- Hf4Ru5Ga [P4/mmm]: vdW-DF3-opt1 formation enthalpy -0.73 eV atom⁻¹
- AgY3As2Te2 [P-4m2]: optPBE-vdW formation enthalpy -0.94 eV atom⁻¹
- Sc2Rh4CdAl [P4/mmm]: rev-vdW-DF2 formation enthalpy -0.87 eV atom⁻¹
- CaCuFeGe2 [I-4m2]: r2SCAN (remark: not the ground state; doubtful) formation enthalpy -0.34 eV atom⁻¹
- Rb8AgAuBr6 [Immm]: HSE06 formation enthalpy -1.45 eV atom⁻¹
- Ni5CuIn2 [R-3m]: HSE06 (remark: doubtful: it includes the strain energy of another functional's geometry) formation enthalpy -0.04 eV atom⁻¹
- Sc3C2 [P-3m1]: RPA@r2SCAN formation enthalpy -0.56 eV atom⁻¹
- NiCu6Al7 [P2/m]: r2SCAN+rVV10 formation enthalpy -0.26 eV atom⁻¹
- Li2AgTaSeS3 [Cm], Cm ordering, 50% unlike pairs: TM (remark: doubtful: it includes the strain energy of another functional's geometry) formation enthalpy -0.70 eV atom⁻¹
- Si3Ge2Sn [I-4m2]: PBEsol formation enthalpy 0.06 eV atom⁻¹
- Ti2SiBiTe2 [P-4m2]: HSE06+D3(BJ) formation enthalpy -0.49 eV atom⁻¹
- Ti2Ir3CuSi4 [P-4m2]: LAK (remark: doubtful: it includes the strain energy of another functional's geometry) formation enthalpy -0.64 eV atom⁻¹
- MgZn5Te6 [P3m1]: MACE-MPA-0 (machine-learned potential) formation enthalpy -0.56 eV atom⁻¹
- CaSeF [C2/m]: AM05 formation enthalpy -2.56 eV atom⁻¹
- CrMo2C2 [R-3m]: RPA@PBEsol (remark: doubtful: it includes the strain energy of another functional's geometry) formation enthalpy 0.01 eV atom⁻¹
- CaSrSTe [R3m]: PBEsol formation enthalpy -1.91 eV atom⁻¹